Simulation summary

Na₂YBiO₄ in P2/m by r²SCAN → hole eff. mass (directional harmonic avg.) 1.049 mₑ
Ra₃Sr₃S₅O in Cm by r²SCAN → hole eff. mass (directional harmonic avg.) 0.724 mₑ, ω_max(Γ) of the simulation cell 258.2 cm⁻¹, mixing energy relative to RaSrS₂ and RaSrO₂ in the R3̄m structure 61.47 meV per atom
Ba₃GeS₃O₂ in Cmm2 by r²SCAN+D3(BJ) (remark: doubtful) → hole eff. mass (directional harmonic avg.) 0.728 mₑ
Rb₂MgCl₂Br₂ in I4/mmm by GGA-PBEsol → hole eff. mass (directional harmonic avg.) 1.818 mₑ, Voigt–Reuss–Hill shear modulus 9.78 GPa, Young's modulus (Voigt–Reuss–Hill average) 25.36 GPa, C11 42.34 GPa, C12 13.00 GPa
Ba₄SnGeSeS₇ in P1 by optB88-vdW (remark: doubtful) → hole eff. mass (directional harmonic avg.) 0.549 mₑ
NaZnP in P6₃/mmc by SCAN → hole eff. mass (directional harmonic avg.) 0.235 mₑ
BeCd₂S₂Se in Imm2 by vdW-DF2 → hole eff. mass (directional harmonic avg.) 0.298 mₑ, Voigt–Reuss–Hill shear modulus 21.21 GPa, Young's modulus (Voigt–Reuss–Hill average) 56.14 GPa, Poisson's ratio from the Hill-averaged bulk and shear moduli 0.323, longitudinal sound speed in the polycrystalline material 4.352 km/s
La₂NbAsO₈ in I4̄m2 by r²SCAN+rVV10 (remark: doubtful) → hole eff. mass (directional harmonic avg.) 1.867 mₑ
MgCaGe₂P₄ in I4̄ by optPBE-vdW → hole eff. mass (directional harmonic avg.) 0.342 mₑ
Pb3HgSTe3 in R3m by HLE17 → hole eff. mass (directional harmonic avg.) 1.305 mₑ
HfThCl₈ in I4̄m2 by r²SCAN+SOC → hole eff. mass (directional harmonic avg.) 1.080 mₑ
BeZnGe₂P₂As₂ in P1 by HSEsol+SOC → hole eff. mass (directional harmonic avg.) 0.220 mₑ, Voigt–Reuss–Hill shear modulus 57.42 GPa, Young's modulus (Voigt–Reuss–Hill average) 140.7 GPa, ω_max(Γ) of the simulation cell 576.8 cm⁻¹, mixing energy relative to BeGePAs and ZnGePAs in the Cc structure 10.57 meV per atom, Poisson's ratio from the Hill-averaged bulk and shear moduli 0.225